- monoclinic InLaSe2TeZn (Pm, no. 6): r2SCAN hole mass (harmonic mean over directions) 0.612 m_e, shear modulus (Hill average) 13.09 GPa, Young's modulus (Hill average) 32.48 GPa, energy of mixing from LaInZnTe3 and LaInZnSe3 in the P21/m structure -0.290 meV/atom, Poisson's ratio (Hill average) 0.241, longitudinal speed of sound in a polycrystal 2.724 km/s
- rhombohedral sodium lithium strontium phosphide Na2Li2SrP2 (R-3m, no. 166): r2SCAN+D3(BJ)-ATM (remark: doubtful) hole mass (harmonic mean over directions) 0.489 m_e